Computed values

With vdW-DF-C09, we obtain for tetragonal Mg4Sc5Ni (space group #123) a formation enthalpy of -0.11 eV/atom.
Calculations on orthorhombic Mo3CoPt2Ni2 (space group #47) with PET-OMat-S (machine-learned potential) yield a formation enthalpy of -0.11 eV/atom.
With r2SCAN, we obtain for monoclinic YCuPbS3 (space group #11) a formation enthalpy of -1.33 eV/atom.
With r2SCAN, we obtain for rhombohedral CsNa2As (space group #166) a formation enthalpy of -0.49 eV/atom.
Calculations on Ge6Si3C (space group I-4m2) with r2SCAN-L (remark: doubtful: it includes the strain energy of another functional's geometry) yield a formation enthalpy of 0.25 eV/atom.
Calculations on orthorhombic W3ZrS6Te2 (space group #44) with MACE-MPA-0 (machine-learned potential) (remark: doubtful: it includes the strain energy of another functional's geometry) yield a formation enthalpy of -0.71 eV/atom.
Calculations on cubic CsNa2Sb (space group #225) with PBEsol+D3 yield a formation enthalpy of -0.41 eV/atom.
Calculations on trigonal Au3Ag4Pd2In3 (space group #156) with r2SCAN+rVV10 (remark: doubtful: it includes the strain energy of another functional's geometry) yield a formation enthalpy of -0.07 eV/atom.
With MACE-MPA-0 (machine-learned potential), we obtain for orthorhombic Y4SnPTe2 (space group #74) (C2/m order with 46% unlike pairs) a formation enthalpy of -1.32 eV/atom.
Calculations on tetragonal MoPt3Si2 (space group #123) with r2SCAN-L yield a formation enthalpy of -0.09 eV/atom.
With HSE06, we obtain for Sr2MgTe3 (space group P-3m1) (P3m1 order with 17% unlike pairs) a formation enthalpy of -1.58 eV/atom.
With LDA, we obtain for tetragonal BaAl2S4 (space group #97) (remark: doubtful: it includes the strain energy of another functional's geometry) a formation enthalpy of -1.59 eV/atom.
With PBEsol, we obtain for rhombohedral GdYSb2 (space group #166) a formation enthalpy of -1.20 eV/atom.
With r2SCAN+D4, we obtain for hexagonal BiSeBr (space group #186) a formation enthalpy of -0.72 eV/atom.
Calculations on RbHgTlCl6 (space group P312) with r2SCAN yield a formation enthalpy of -1.15 eV/atom.
Calculations on WSnS2Se2 (space group P-6m2) with LDA yield a formation enthalpy of -0.42 eV/atom.
Calculations on monoclinic K2Ag2CuPdS4 (space group #8) with r2SCAN yield a formation enthalpy of -0.57 eV/atom.
Calculations on tetragonal Ta5WCr4 (space group #123) with MACE-MPA-0 (machine-learned potential) yield a formation enthalpy of -0.03 eV/atom.
Calculations on orthorhombic Nb6MoPd (space group #65) with r2SCAN yield a formation enthalpy of -0.13 eV/atom.
With PBEsol, we obtain for orthorhombic Cd4AsSe2I (space group #39) a formation enthalpy of -0.42 eV/atom.
Calculations on Ta2HfGe3C6 (space group P3m1) with r2SCAN yield a formation enthalpy of 0.17 eV/atom.
Calculations on orthorhombic Ca2SiTe4 (space group #74) (Imma order with 62% unlike pairs) with MACE-MPA-0 (machine-learned potential) yield a formation enthalpy of -0.65 eV/atom.
With r2SCAN, we obtain for trigonal Li2AgF3 (space group #164) a formation enthalpy of -2.52 eV/atom.
Calculations on tetragonal ordered Ba2.5Sr0.5LaCd4 (space group #139) with WC (remark: doubtful: it includes the strain energy of another functional's geometry) yield a formation enthalpy of -0.32 eV/atom.